At the ωB97M-V//ωB97X-D3(BJ) level, the gas-phase DEA pathway of CF3CH2 with CF3⁻ as the ionic fragment and CH2 as the neutral fragment (parent molecule: 2,2,2-trifluoroethyl radical) (remark: not checked against measurements) shows a thermochemical threshold energy at 0 K of 2.81 eV.

According to B2GP-PLYP-D3(BJ)//ωB97X-D3(BJ), the gas-phase dissociative ionization e⁻ + TeI3 → TeI2⁺ + I + 2 e⁻ (remark: not checked against measurements) has a thermochemical threshold energy at 0 K of 8.77 eV.

According to B2GP-PLYP-D3(BJ)//ωB97X-D3(BJ), the gas-phase DI channel e⁻ + SiF2(NH2)2 → 2e⁻ + SiF(NH2)2⁺ + F (remark: not checked against measurements) has a thermochemical threshold energy at 0 K of 13.31 eV.

According to r²SCAN-D4//ωB97X-D3(BJ), the gas-phase ion-pair formation e⁻ + Si(tBu)Cl3 → SiCl3⁻ + tBu⁺ + e⁻ (remark: not checked against measurements) has a thermochemical threshold energy at 0 K of 7.32 eV.

At the r²SCAN-D4//ωB97X-D3(BJ) level, the gas-phase dissociative electron attachment e⁻ + Ru(OAc)2 → Ru(OAc) + OAc⁻ (remark: not checked against measurements) shows a thermochemical threshold energy at 0 K of 1.61 eV.

At the PBE0-D3(BJ)//ωB97X-D3(BJ) level, electron-impact ion-pair formation from gas-phase WCl3(OH) yielding WCl3⁺ and OH⁻ (remark: not checked against measurements; a ground state's spin is unsure) shows a thermochemical threshold energy at 0 K of 10.73 eV.

According to ωB97M-V//ωB97X-D3(BJ), the gas-phase ion-pair formation e⁻ + GaMe(nBu) → Ga(nBu)⁺ + CH3⁻ + e⁻ (remark: not checked against measurements) has a thermochemical threshold energy at 0 K of 8.58 eV.

According to r²SCAN-D4//ωB97X-D3(BJ), the gas-phase dissociative ionization e⁻ + Ru(NH2)3 → Ru(NH2)2 + NH2⁺ + 2 e⁻ (remark: not checked against measurements; a ground state's spin is unsure) has a thermochemical threshold energy at 0 K of 14.38 eV.

According to r²SCAN-D4//ωB97X-D3(BJ), the gas-phase dissociative electron attachment e⁻ + Ru(allyl)2(CO)2 → Ru(allyl)(CO)2⁻ + allyl (remark: not checked against measurements) has a thermochemical threshold energy at 0 K of 0.39 eV.

At the r²SCAN-D4//ωB97X-D3(BJ) level, the gas-phase dissociative ionization e⁻ + GaH2(NEtMe) → GaH(NEtMe)⁺ + H + 2 e⁻ (remark: not checked against measurements) shows a thermochemical threshold energy at 0 K of 9.71 eV.

At the CCSD(T)//ωB97X-D3(BJ) level, the gas-phase dissociative electron attachment e⁻ + PCl4 → PCl3⁻ + Cl (remark: not checked against measurements) shows a thermochemical threshold energy at 0 K of -0.43 eV.

According to ωB97M-V//ωB97X-D3(BJ), the gas-phase dissociative electron attachment e⁻ + OsO2F2 → OsO2F + F⁻ (remark: not checked against measurements) has a thermochemical threshold energy at 0 K of 0.03 eV.

According to B2GP-PLYP-D3(BJ)//ωB97X-D3(BJ), the gas-phase DEA pathway of TaO(OH)3 with TaO(OH)2⁻ as the ionic fragment and OH as the neutral fragment (remark: not checked against measurements) has a thermochemical threshold energy at 0 K of 4.37 eV.

According to ωB97M-V//ωB97X-D3(BJ), the electron-attachment-induced cleavage of vapor-phase AlOF2 into neutral AlOF and the atomic fluorine anion (remark: not checked against measurements) has a thermochemical threshold energy at 0 K of 1.64 eV.

According to B2GP-PLYP-D3(BJ)//ωB97X-D3(BJ), the gas-phase dissociative electron attachment e⁻ + Bi(NMe2) → Bi⁻ + NMe2 (remark: not checked against measurements; a ground state's spin is unsure) has a thermochemical threshold energy at 0 K of 0.57 eV.

According to CCSD(T)//ωB97X-D3(BJ), dissociative electron ionisation of isolated La(NH2) (products: La, NH2⁺, 2 e⁻) (remark: not checked against measurements; spin-contaminated; an atom's spin-orbit lowering may be too small) has a thermochemical threshold energy at 0 K of 15.21 eV.

According to r²SCAN-D4//ωB97X-D3(BJ), I atom elimination from ScI2(OH) upon gas-phase electron capture to leave the ScI(OH)⁻ anion (remark: not checked against measurements) has a thermochemical threshold energy at 0 K of 2.83 eV.

At the r²SCAN-D4//ωB97X-D3(BJ) level, the gas-phase dissociative ionization e⁻ + SiCl3(OPh) → SiCl3 + OPh⁺ + 2 e⁻ (remark: not checked against measurements) shows a thermochemical threshold energy at 0 K of 12.63 eV.

At the PBE0-D3(BJ)//ωB97X-D3(BJ) level, the gas-phase dissociative electron attachment e⁻ + Ta(OMe)5 → Ta(OMe)4⁻ + OCH3 (remark: not checked against measurements) shows a thermochemical threshold energy at 0 K of 3.69 eV.

According to ωB97M-V//ωB97X-D3(BJ), the gas-phase electron-impact dissociative ionization TaO(OH) + e⁻ → OH⁺ + TaO + 2e⁻ (remark: not checked against measurements; spin-contaminated) has a thermochemical threshold energy at 0 K of 17.97 eV.

According to PBE0-D3(BJ)//ωB97X-D3(BJ), the gas-phase dissociative ionization e⁻ + Sn(tBu)(NMe2) → Sn(NMe2)⁺ + tBu + 2 e⁻ (remark: not checked against measurements) has a thermochemical threshold energy at 0 K of 8.11 eV.

At the r²SCAN-D4//ωB97X-D3(BJ) level, electron-impact ion-pair formation from gas-phase Os(OH)3 yielding Os(OH)2⁺ and OH⁻ (remark: not checked against measurements; includes a large, rough spin-orbit shift; a ground state's spin is unsure) shows a thermochemical threshold energy at 0 K of 10.00 eV.

According to r²SCAN-D4//ωB97X-D3(BJ), the electron-attachment-induced cleavage of vapor-phase NbOF into neutral NbO and the atomic fluorine anion (remark: not checked against measurements) has a thermochemical threshold energy at 0 K of 2.56 eV.

At the B2GP-PLYP-D3(BJ)//ωB97X-D3(BJ) level, the electron-attachment-induced cleavage of vapor-phase MoS3 into neutral MoS2 and the atomic sulfur anion (remark: not checked against measurements; spin-contaminated) shows a thermochemical threshold energy at 0 K of 2.79 eV.

At the PBE0-D3(BJ)//ωB97X-D3(BJ) level, the gas-phase dissociative ionization e⁻ + PMe2(iPr) → PMe(iPr) + CH3⁺ + 2 e⁻ (remark: not checked against measurements) shows a thermochemical threshold energy at 0 K of 13.04 eV.

At the r²SCAN-D4//ωB97X-D3(BJ) level, the reaction SiFBrI2(g) + e⁻ → SiFI2⁺(g) + Br⁻(g) + e⁻ (remark: not checked against measurements) shows a thermochemical threshold energy at 0 K of 8.04 eV.

According to ωB97M-V//ωB97X-D3(BJ), the gas-phase dissociative electron attachment e⁻ + TaCl4(NHtBu) → TaCl4 + NHtBu⁻ (remark: not checked against measurements) has a thermochemical threshold energy at 0 K of 2.65 eV.

At the r²SCAN-D4//ωB97X-D3(BJ) level, the gas-phase DEA pathway of MnH(CO)4 with MnH(CO)3⁻ as the ionic fragment and CO as the neutral fragment (remark: not checked against measurements; the double hybrid and the other functionals disagree) shows a thermochemical threshold energy at 0 K of -0.08 eV.

According to B2GP-PLYP-D3(BJ)//ωB97X-D3(BJ), the gas-phase dissociative electron attachment e⁻ + Mo(tBu)F5 → MoF5 + tBu⁻ (remark: not checked against measurements) has a thermochemical threshold energy at 0 K of 1.22 eV.

At the r²SCAN-D4//ωB97X-D3(BJ) level, the reaction IrOF2(g) + e⁻ → IrF2⁺(g) + O⁻(g) + e⁻ (remark: not checked against measurements) shows a thermochemical threshold energy at 0 K of 13.47 eV.

According to ωB97M-V//ωB97X-D3(BJ), the gas-phase ion-pair formation e⁻ + AlMe(NHtBu) → AlMe⁺ + NHtBu⁻ + e⁻ (remark: not checked against measurements) has a thermochemical threshold energy at 0 K of 9.55 eV.

At the CCSD(T)//ωB97X-D3(BJ) level, dissociative electron ionisation of isolated Ag(C2H4) (products: Ag, C2H4⁺, 2 e⁻) (remark: not checked against measurements) shows a thermochemical threshold energy at 0 K of 10.56 eV.